When a complex of O-site N and Zn-site Sn (NO–SnZn) in wurtzite zinc monoxide [P6₃mc] (most stable geometry for each charge state) is calculated with r²SCAN (remark: not checked against measurements), the relaxation volume in charge state +1 with the Fermi level at the valence band maximum is 9.8 Å³, the relaxation volume ΔV_rel of the +1 charge state, Fermi energy at the conduction band edge is 11.5 Å³, the biaxial strain coefficient of the formation energy ((001) plane, tensile strain positive) in charge state +1, Fermi energy at the valence-band maximum is -110 meV/%, the strain derivative of the defect formation energy for uniaxial stress along [100] (tensile strain positive), charge state +1, E_F at the VBM, minimum over defect orientations is -30 meV/% and the max ∂E_form/∂ε for [100] uniaxial stress, tension positive, maximum taken over orientations, charge state q = +1, ε_F = VBM is -28 meV/%. We ran r2SCAN+rVV10 on rev-vdW-DF2 geometries on an ordered monolayer of the carboxylic acid C19H38O2 (R-COOH → RCOO* + ½ H2, R = octadecyl) on pristine (110) facet of W (molecules packed at 4.72 per nm², 1 to a cell) (remark: not checked against measurements; a carboxylate has bent over, and binds through its carbon too) and found that its reaction energy per molecule relative to the uncoated surface and gas-phase molecules (negative = favorable) is -3.84 eV. When Fe at the Ru(0001)/β-Si₃N₄(0001) coincidence interface (solute coverage 1 atom per 1.58 nm², 25:3 coincidence cell, 30° rotation, Si₃N₄ strained 2.6% and 2.6%) is calculated with r²SCAN (remark: this method missed its lab check; an idealized interface, with no sites tried inside the Si3N4; the fracture surfaces are metastable; includes a transfer of charge that parted faces wouldn't have), the Rice-Wang change in cleavage work per impurity atom (negative when embrittling), impurity left on the Si₃N₄ side of the cleaved interface is 0.37 eV and the change in interfacial work of separation ΔW_sep per area, solute on the Si₃N₄ side after fracture is 0.04 J m⁻². We ran ωB97X-D3(BJ) on the homogeneous gas reaction in which SiH₂ClCH₂CH₃ and Zn(C₂H₅)₂ swap ligands to yield SiH₂(CH₂CH₃)₂ and Zn(C₂H₅)Cl and found that its singlet TS entropy relative to isolated reactants (T = 298 K, p = 1 bar) is -192.6 J/(mol K) and its ZPE(TS) − ΣZPE(isolated reactants) for the singlet path is 3.1 kJ/mol. When Co(0001)-supported Zn3 cluster (minimum-energy surface-parallel geometry) is calculated with RPBE, the minimum Zn–Zn distance within the cluster is 2.65 Å, the shortest adsorbate–Co(surface) distance is 2.47 Å, the Bader net charge on the supported cluster (positive = electron-deficient) is 0.34 e, the m_s of the cluster (Hirshfeld, net) is 0.0 Bohr magnetons and the binding energy of the cluster to the surface, relative to the free cluster in the same frozen geometry (positive if bound) is 3.11 eV. We ran GGA-PBEsol on a random distribution of Ru on the Al sublattice of tetragonal Ru₂Al₃ [I4/mmm] (defect site fraction 6.0/100 overall, 10% on Al sites, spin-polarized with FM initial guess) (remark: some moments ended antiparallel, which may not be the lowest order) and found that its site-averaged absolute magnetic moment is 0.02 Bohr magnetons and its maximum magnitude of the on-site magnetic moment is 1.24 Bohr magnetons. When an O atom (bonded to 1 In and 2 Ga; 3.14 Å from the defect) at interstitial H (charge +1; as a hydroxyl; nearest metals Ga at 2.4 Å, Zn at 2.6 Å, Ga at 2.7 Å, Ga at 3.3 Å and In at 3.4 Å) in amorphous mixed oxide of indium, gallium and zinc in the atomic proportions 1:2:1 is calculated with LAK on r2SCAN geometries (remark: such values missed their lab check; a learned potential made the glass; the sign means little, as η is near 1), the nuclear quadrupole coupling constant C_Q of ¹⁷O is -3.49 MHz. When an Al atom (in AlCl; bonded to Cl, and to 3 N of the surface) of reacted AlCl3 (split into AlCl (on N) and 2 × Cl (on Si)) on clean (101̄0) surface of β-Si₃N₄ (at a coverage of 0.76/nm²) is calculated with r2SCAN ΔSCF on r2SCAN+rVV10 geometries (remark: not checked against measurements; other products may be lower), the E_B(Al 2p3/2) − E_B(Al 2p3/2 of Al bonded to 3 Cl in gas-phase AlCl₃) is -2.39 eV, the Al 2p3/2 CLS in the initial-state approximation, relative to Al bonded to 3 Cl in an isolated AlCl₃ molecule is -0.95 eV and the Al 2p3/2 final-state shift (screening part only) vs. Al bonded to 3 Cl in AlCl₃(g) is -1.44 eV. We ran RPBE//r2SCAN+rVV10 on the etch step (*F)(*PF)GaF2 → the surface without it + GaF3(g) (GaF3 leaving; once the site has reacted with 3 F2) on bare GaP(110) surface (lateral cell area of 1.25 nm²) (remark: not checked against measurements) and found that its ΔE_rxn including desorption of the products is 0.83 eV and its ΔE_des of the gaseous product is 0.91 eV. When an O atom (neighbours Zn at 1.89 Å (which has 3 O), Zn at 1.98 Å (4 O), Zn at 2.13 Å (4 O), Zn at 2.15 Å (4 O); 1.61 Å from the defect) at an O vacancy (charge +2; the missing O was bonded to 4 Zn; nearest metals Zn at 1.9 Å, Zn at 1.9 Å, Zn at 2.1 Å, Zn at 2.3 Å and Zn at 3.4 Å) in amorphous In-Zn mixed oxide with a molar In-to-Zn ratio of 1:5 (broadened by 1 eV, energy scale aligned to the experimental peak of ZnO) is calculated with LAK with a full core hole on r2SCAN geometries (remark: such values missed their lab check; a learned potential made the glass; includes a lasting rearrangement of the glass), the oxygen K-edge XAS onset (0.25 Mb cross-section threshold) is 531.52 eV, the centroid energy of the O K-edge absorption spectrum between 528 and 548 eV is 538.29 eV, the energy position of peak 1 of 2 in the O K-edge X-ray absorption near-edge structure is 533.6 eV and the energy of the 2nd of 2 maxima in the oxygen K-edge X-ray absorption spectrum is 540.8 eV. We ran harmonic transition-state theory on r2SCAN+rVV10//rev-vdW-DF2 on the dissociation of adsorbed HCHO into adsorbed CH₂ and O on Ir(111) at an EtCp precoverage of 1.9 nm⁻² (simulation cell of 1.61 nm² in the surface plane) (remark: the same calculation in rev-vdW-DF2 missed its lab check on clean surfaces' barriers) and found that its base-10 logarithm of the forward reaction rate constant in s⁻¹ at 200 °C is 3.1, its base-10 logarithm of the forward reaction rate constant in s⁻¹ at 300 °C is 4.9 and its base-10 logarithm of the forward reaction rate constant in s⁻¹ at 400 °C is 6.1. We ran HSE06 on a complex of La-site Zr and a H interstitial (Zr_La–Hᵢ) in A-type lanthanum sesquioxide (most stable geometry for each charge state) (remark: not checked against measurements) and found that its defect relaxation volume for q = 0 is 3.4 Å³, its dE_f/dε for biaxial strain in the (001) plane, tension positive, q = 0 is 72 meV/%, its strain derivative of the defect formation energy for uniaxial stress along [100] (tensile strain positive), charge state 0, minimum over defect orientations is -11 meV/% and its strain derivative of the defect formation energy for uniaxial stress along [100] (tensile strain positive), charge state 0, maximum over defect orientations is 24 meV/%.